Simulation summary

r²SCAN predicts that Cu₅Zn [C2/m] has a lowest plasmon of 10.44 eV. HSE06 predicts that SrV₇O₁₂ [C2/m] has a sizes of the largest moments within atomic spheres (V) of 1.71 μB. r²SCAN gives Ni2PtAl [I-4m2] a field gradient Vzz (Pt) of 8.41 ×10²¹ V/m² and a field gradient's asymmetry (Pt) of 0.00. r²SCAN + SOC predicts that MgVIr₂ [P4/mmm] has an orbital moments (spins along c, Ir) of 0.006 μB and an orbital moments (spins along a, Ir) of 0.014 μB. r²SCAN+rVV10 predicts that BaSr₃Ir [Cmcm] has a field gradient Vzz (Ba) of 2.32 ×10²¹ V/m², a field gradient's asymmetry (Ba) of 0.25, a quadrupole coupling size (Ba) of 13.2 MHz, a highest NQR line (Ba) of 6.68 MHz, a field gradient Vzz (Ir) of 10.4 ×10²¹ V/m² and a field gradient's asymmetry (Ir) of 0.95. HSE06 + SOC gives holes in inverse perovskite Sr₃GeO [Pnma] a Seebeck coefficient at 600 K (doping 1e+21 per cm³) of 54 μV/K. r²SCAN+rVV10 shifted to the HSE06 gap predicts that Na4HgBi2 [R-3m] has a refractive index at 589 nm of 4.03. r²SCAN+rVV10 predicts that TeSe₂ [P2₁] (at 300 K) has a frequency below which heat is carried (50%) of 33 cm-1 and a frequency below which heat is carried (90%) of 80 cm-1.